DFT results

Within r²SCAN, ScIrAl (Pnma, no. 62) is found to have a DOS at the Fermi level (SOC included) of 0.67 per eV per atom and a cohesive energy E$_c$ including the spin-orbit interaction of 5.65 eV atom⁻¹.
Co$_3$InSn$_2$ (P6/mmm, no. 191) was studied in r²SCAN, where its DOS at the Fermi level (SOC included) equals 0.31 per eV per atom.
Within r²SCAN, Rh2Ir2Cu (P-3m1) is found to have a DOS at the Fermi level (SOC included) of 1.38 per eV per atom and a cohesive energy E$_c$ including the spin-orbit interaction of 5.39 eV atom⁻¹.
Within r²SCAN, SrPt$_3$Cu$_2$ (P6/mmm, no. 191) is found to have a DOS at the Fermi level (SOC included) of 0.50 per eV per atom.
Within r²SCAN, LiZrPt (Cmcm, no. 63) is found to have a DOS at the Fermi level (SOC included) of 0.55 per eV per atom and a cohesive energy E$_c$ including the spin-orbit interaction of 4.91 eV atom⁻¹.
MgAu$_5$Zn (P4/mmm, no. 123) was studied in r²SCAN, where its DOS at the Fermi level (SOC included) equals 0.30 per eV per atom.
Pd$_2$AuIn$_2$ (P4/mbm, no. 127) was studied in r²SCAN, where its DOS at the Fermi level (SOC included) equals 0.35 per eV per atom.
Within r²SCAN, Zr$_2$Ir$_5$Si$_3$ (Cmc2$_1$, no. 36) is found to have a DOS at the Fermi level (SOC included) of 0.36 per eV per atom and a cohesive energy E$_c$ including the spin-orbit interaction of 6.63 eV atom⁻¹.
RuRh$_9$Pt$_2$ (P4/mmm, no. 123) was studied in r²SCAN, where its DOS at the Fermi level (SOC included) equals 1.23 per eV per atom and its cohesive energy E$_c$ including the spin-orbit interaction equals 5.33 eV atom⁻¹.
Within r²SCAN, Pt14CuIn (Amm2) is found to have a DOS at the Fermi level (SOC included) of 1.21 per eV per atom.
LaRhPdSn (P$\bar{6}$m2, no. 187) was studied in r²SCAN, where its DOS at the Fermi level (SOC included) equals 0.52 per eV per atom.
La$_2$Mg$_4$PtAu (Amm2, no. 38) was studied in r²SCAN, where its DOS at the Fermi level (SOC included) equals 0.51 per eV per atom.